Computed values

## 4H-SiC in P63mc, Be on Si's site next to Sc on Si's site, 4H polytype, charge 0, spin 1/2, on the quasi-cubic site of Si and the quasi-cubic site of Si, about C1 symmetry, nucleus: Sc with 5 C at 2.12 to 2.91 Å, part of the defect, 3.79 Å from the atom with the most spin
r²SCAN on HSE06 geometries results
remark: not checked against measurements; the sign means little, as η is near 1
quadrupole coupling eQVzz/h of ⁴⁵Sc: -6.38 MHz